Task: estimate the SG4 result for a (001) film of SrNi2Ga2 (about 9 Å thick (on the ordered crystal's own axes)).
Answer: density of states within about 0.2 eV of the Fermi energy 0.658 states/eV per atom

Task: estimate the PBEsol+DMFT result for Cl₃CuRb in I4/mcm, tetragonal.
Answer: largest long-lived d-shell local moment in the paramagnetic state 0.029 μB, instantaneous d-shell moment (maximum over sites) 0.489 μB and mass enhancement factor 1.021

Task: estimate the DD-RSH-CAM result for Ba₂Cl₂NiO₁₀Te₄ in P1̄, triclinic.
Answer: calculated largest energy gap near the Fermi level 5.761 eV, calculated HOMO-LUMO energy gap ΔEHL 5.761 eV and maximum local spin moment 1.842 μB

Task: estimate the r2SCAN meta-GGA result for Ti substituting for Nb in Nb2Ru6B in Fm-3m (1 in 8) (remark: doubtful: the average over energy may be far from the value at the Fermi level itself, and can even change the other way).
Answer: density of states within about 0.4 eV of the Fermi energy 0.702 states/eV per atom